Computed values

| Formula | Symmetry | System | Theory | Remark | Result |
|---|---|---|---|---|---|
| the fourth transition state in the aqueous cleavage of the Ti-N bond of Ti(OOH)(OH)2-NHTi(OH)3 (a cluster model of titanium nitride in peroxide) by HO2⁻ (keeping its O-O bond) | - | 3 further explicit waters, etchant at 1 mol/L, a path on which the metal first binds the new group; at this point: Ti-N breaks | B3LYP-D4/C-PCM | - | Ti–N(leaving group) distance 3.260 angstrom; imaginary frequency magnitude 73 1/cm |
| amorphous InGaZnO4 generated with a cooling rate of 270 K/ps | - | O atom (bonded to 1 In, 1 Ga and 2 Zn; 1.99 Å from the defect) at an O vacancy (charge +2; the missing O was bonded to 1 In and 2 Ga; nearest metals Ga at 1.6 Å, Ga at 2.1 Å, In at 2.3 Å, In at 3.3 Å and Zn at 3.6 Å) | HSE06 on r²SCAN geometries | such values missed their lab check; a learned potential made the glass; includes a lasting rearrangement of the glass | ¹⁷O quadrupolar coupling constant C_Q -3.05 MHz |
| regular As-As bond near the Al2O3/As-terminated In0.5Ga0.5As(001) interface | - | 1.2 Å into the In0.5Ga0.5As from interface 2, the lower As-terminated (001) face of In0.5Ga0.5As against Al2O3, total charge 0, reaction: As-As + H2 → As-H + H-As | HSE06 + transition-state theory with a kT/h prefactor | one path at one site in one model; a higher saddle may be missing; more than one step, with one saddle converged; not checked against measurements | log10 k_f (k_f in s⁻¹, ZPE-corrected) at 125 °C 1.9; log10 k_f (k_f in s⁻¹, ZPE-corrected) at 400 °C 6.6; log10(k_reverse [s⁻¹]) at 125 °C, incl. ZPE 1.3; log10(k_reverse [s⁻¹]) at 400 °C, incl. ZPE 6.3 |
| Si DB backed by three O atoms near the Si0.5Ge0.5(001)/SiO2 interface, Si0.5Ge0.5 strained to Si | - | 3.6 Å into the amorphous SiO2 from interface 2, total charge 0, reaction: Si• + HCl → Si-Cl + H | r²SCAN+rVV10 + transition-state theory with a kT/h prefactor | one path at one site in one model; an end point may not be fully relaxed; not checked against measurements | log10 k_f (k_f in s⁻¹, ZPE-corrected) at 125 °C 9.5; log10 k_f (k_f in s⁻¹, ZPE-corrected) at 400 °C 11.1; log10(k_reverse [s⁻¹]) at 125 °C, incl. ZPE 2.7; log10(k_reverse [s⁻¹]) at 400 °C, incl. ZPE 7.1 |
| Gd-doped wurtzite AlN with Gd on 16.7% of cation sites | - | (0001) film at +1% biaxial strain, one quasi-random Al40Gd8N48 cell, uniform polarization reversal through the layered hexagonal structure | DFT (r2SCAN) | the same calculation in r2SCAN+rVV10 missed its lab check; real films switch at far lower fields | theoretical intrinsic coercivity from the steepest slope of the polarization-reversal path, forward 31.8 MV/cm; intrinsic coercive field from the maximum slope of the switching path, backward 31.2 MV/cm |
| amorphous oxide of Ga and Zn in the atomic ratio 1:5 | - | Zn atom (with a share of the trapped electrons; neighbours O at 1.94, 1.95 and 1.99 Å; nearest metal Zn at 2.58 Å; 2.07 Å from the defect) at an O vacancy (charge 0; the missing O was bonded to 4 Zn; nearest metals Zn at 1.5 Å, Zn at 1.7 Å, Zn at 2.0 Å, Zn at 2.1 Å and Zn at 2.8 Å) | LAK on r²SCAN geometries | such values missed their lab check; a learned potential made the glass | C_Q (e²qQ/h) of ⁶⁷Zn 21.0 MHz; quadrupolar asymmetry 0.45 |
| Mo(HBr)(NH) adsorbed on Mo/N-terminated β-Mo2N(001) | - | - | rev-vdW-DF2 | - | minimum Mo-Mo bond length between adsorbate and surface 2.43 angstrom; minimum bond length from adsorbed-species nitrogen to surface molybdenum 2.16 angstrom; Mo–Br bond length in the adsorbate 2.59 angstrom; Br–H bond length in the adsorbate 1.50 angstrom; Mo–N bond length in the adsorbate 1.93 angstrom; N–H bond length in the adsorbate 1.02 angstrom |
| amorphous indium gallium zinc oxide with an atomic ratio of In:Ga:Zn = 1:1:4 | - | Ga atom (bonded to 4 O; 3.66 Å from the defect) at an O vacancy holding one H (charge +1; as H on metal; the missing O was bonded to 4 Zn; nearest metals Zn at 2.1 Å, Zn at 2.3 Å, Zn at 2.4 Å, Zn at 2.6 Å and Zn at 3.3 Å) | DFT (r2SCAN) | such values missed their lab check; a learned potential made the glass; includes a lasting rearrangement of the glass | NQCC C_Q for Ga-71 24.3 MHz; quadrupolar asymmetry 0.65 |
| 2×1-reconstructed Si0.5Ge0.5(100) surface, one F per dimer atom | - | etch step F2(g) → F (on a further Ge and a further Ge) + F (on its neighbour Si), with the surface's Ge-Ge parted (the first reaction of F2 near the Ge-Si back bond of (*Si)2GeF2; once the site has reacted with 1 F2), at a site where one Ge atom starts bonded to F at 1.72, F at 1.77, Si at 2.39, Si at 2.40 Å, 1.22 nm² cell | r²SCAN+rVV10 | not checked against measurements; one random arrangement of the alloy | E_ads before reaction (negative = bound) -0.24 eV; product energy with respect to the separated reactants -5.41 eV |
| amorphous In-Zn oxide (In:Zn = 2:1) | - | O atom (bonded to 3 In and 1 Zn; 3.39 Å from the defect) at interstitial H (charge +1; as a hydroxyl; nearest metals Zn at 2.7 Å, In at 2.7 Å, In at 2.9 Å, Zn at 3.0 Å and In at 3.2 Å) | DFT (r2SCAN) | such values missed their lab check; a learned potential made the glass | ¹⁷O quadrupolar coupling constant C_Q -1.43 MHz; quadrupolar asymmetry 0.59 |
| sapphire (aluminum oxide) | - | C substituting for O, in its lowest form at each charge | DFT (r2SCAN) | not checked against measurements | relaxation volume in charge state 0 5.4 Å3 |
| W | Im-3m | in tension along [110], other stresses relaxed | DFT (r2SCAN) | - | transverse strain ε_⊥ orthogonal to [001] and the load under an applied tensile strain of 1% -0.3 %; transverse strain ε_⊥ orthogonal to [001] and the load under an applied tensile strain of 2.5% -0.8 %; transverse strain ε_⊥ orthogonal to [001] and the load under an applied tensile strain of 5% -1.5 %; transverse strain ε_⊥ orthogonal to [001] and the load under an applied tensile strain of 7.5% -2.2 %; transverse strain ε_⊥ orthogonal to [001] and the load under an applied tensile strain of 10% -2.7 %; transverse strain ε_⊥ orthogonal to [001] and the load under an applied tensile strain of 12.5% -3.1 % |